r2SCAN ΔSCF on r2SCAN+rVV10 geometries run on hydroxyl-covered anatase TiO2(001) with a terminal OH density of 4.7 × 10¹⁴ cm⁻², C atom (in C3H6O; bonded to 3 H and C; one of 2 alike) of reacted acetone (turned into C3H7O2 (with OH from the slab, on Ti)), coverage 0.78 per nm² (remark: not checked against measurements; the real surface's full reconstruction is left out; other products may be lower) finished: ΔBE(C 1s) relative to the C bonded to 3 H and C in gaseous (CH3)2CO = -1.00 eV, initial-state part of the C 1s shift (relative to C bonded to 3 H and C in gaseous acetone) = 0.25 eV, final-state (screening) part of the C 1s shift (relative to C bonded to 3 H and C in gaseous acetone) = -1.25 eV
r2SCAN ΔSCF on r2SCAN+rVV10 geometries run on hydroxylated monoclinic ZrO2(-111) surface (4.5 bridging OH/nm²), C atom (bonded to H, 2 C and Pt, and to Zr of the surface) of intact adsorbed Pt(MeCp)Me3, coverage 0.75 per nm² (remark: not checked against measurements) finished: core-level C 1s binding-energy shift (relative to C bonded to H, 2 C and Pt in gaseous Pt(MeCp)Me3, 1.41, 1.43 and 2.33 Å from its heavy neighbours) = -1.07 eV, initial-state part of the C 1s shift (relative to C bonded to H, 2 C and Pt in gaseous Pt(MeCp)Me3, 1.41, 1.43 and 2.33 Å from its heavy neighbours) = 0.01 eV, final-state (screening) part of the C 1s shift (relative to C bonded to H, 2 C and Pt in gaseous Pt(MeCp)Me3, 1.41, 1.43 and 2.33 Å from its heavy neighbours) = -1.08 eV
r2SCAN ΔSCF on r2SCAN+rVV10 geometries run on bare monoclinic HfO2(001), C atom (bonded to 3 H and C; one of 2 alike) of intact adsorbed acetylacetone (enol), coverage 0.95 per nm² (remark: not checked against measurements; the surface is metastable, as it has a lower form; at best metastable, as a reacted form is lower; a bond of the surface opens) finished: C 1s binding energy shift referenced to gas-phase 2,4-pentanedione (C bonded to 3 H and C), mean over 2 such atoms = -0.96 eV, initial-state part of the C 1s shift (relative to C bonded to 3 H and C in gaseous Hacac, a mean over 2 such atoms) = 0.14 eV, final-state (screening) part of the C 1s shift (relative to C bonded to 3 H and C in gaseous Hacac, a mean over 2 such atoms) = -1.10 eV
RPBE ΔSCF on r2SCAN+rVV10 geometries run on bare CoSi2(111), ending in a Si-Co-Si trilayer, C atom (bonded to 3 H and In; one of 3 alike) of intact adsorbed InMe3, coverage 0.91 per nm² (remark: not checked against measurements; at best metastable, as a reacted form is lower) finished: ΔBE(C 1s) vs. C bonded to 3 H and In in InMe3(g) (adsorbate-free surface work function added) = -2.27 eV